low-density amorphous InGaZnO4 (5.53 g/cm³), 96 O atoms, no defects, quench #6
functional: r2SCAN
remark: not checked against measurements; a learned potential made the glass
mean O 1s core-level binding-energy shift in the initial-state approximation for the 6 sites coordinated by 2 Ga and 1 Zn, referenced to the mean of all O sites: -0.03 eV
mean O 1s core-level binding-energy shift in the initial-state approximation for the 7 sites coordinated by 1 Ga and 2 Zn, referenced to the mean of all O sites: -0.34 eV
mean O 1s core-level binding-energy shift in the initial-state approximation for the 11 sites coordinated by 2 In and 1 Ga, referenced to the mean of all O sites: 0.04 eV
average initial-state O 1s binding energy shift of the 6 atoms coordinated by 2 In, 1 Ga and 1 Zn relative to the overall O average: -0.04 eV
mean O 1s core-level binding-energy shift in the initial-state approximation for the 6 sites coordinated by 2 In and 1 Zn, referenced to the mean of all O sites: -0.18 eV
mean O 1s core-level binding-energy shift in the initial-state approximation for the 7 sites coordinated by 2 In and 2 Zn, referenced to the mean of all O sites: -0.03 eV